Computed values

VB2 in P6_3/mmc, No. 194 was studied in r²SCAN, where its ρ_calc equals 4.841 g cm⁻³, its average distance from each atom to its closest neighbor equals 1.872 angstrom, its cell parameter a equals 2.934 angstrom, its lattice constant c equals 13.35 angstrom and its mean distance between the vanadium site and the 10 closest atoms equals 2.259 angstrom. As measured, VB2 (P6/mmm) has a density of 5.05 g/cm³.
Within r²SCAN, CeMg2Si2-type BaPd2As2 is found to have a mean density of states in a window of roughly ±0.2 eV centred on E_F of 0.303 states/eV per atom.
cubic CaTiO3 in Pm-3m, No. 221 (external pressure of 6 GPa) was studied in LDA, where its hole effective mass (harmonic mean over directions) equals 1.073 m₀.
Within GGA-PBEsol, ScGaAl2N4 in P3m1 (-1.5% biaxial strain in the (0001) plane) is found to have a hole effective mass (harmonic mean over directions) of 0.780 m₀, a total energy per atom referenced to zero strain of 5.970 meV atom⁻¹ and a half-trace of the in-plane stress tensor (compression negative) of -5.513 GPa.